DFT results

| compound | symmetry | system | functional | E_CBM − ESS (lowest unoccupied surface state) [eV] | half the trace of the surface stress tensor (tensile positive) [N/m] |
|---|---|---|---|---|---|
| Ba2CuWO6 | I4/mmm | (001) surface, ending in half a plane of Ba over O | r2SCAN meta-GGA | 0.16 | 1.0 |